DFT results

| formula | system | functional | remark | result |
|---|---|---|---|---|
| AbbA/CaB-stacked SnSSe over GaSe (S, Sn and Se planes from the bottom up) | sites lettered from the bottom, anions in capitals, strained to a common lattice | optB86b-vdW | not checked against measurements; sensitive to the choice of valence shells | energy relative to AbbA BcA stacking 9.16 meV per unit cell; interlayer spacing between the facing atomic planes 3.067 Å |
| parallel bilayer of CdI2-type ZnCl2 on GaS in AbbA AbC stacking | sites lettered from the bottom, anions in capitals, strained to a common lattice | rev-vdW-DF2 | not checked against measurements | energy relative to AbbA BcA stacking 51.78 meV per unit cell; interlayer spacing between the facing atomic planes 3.670 Å; electrostatic potential step (vacuum above minus below) 31.8 mV |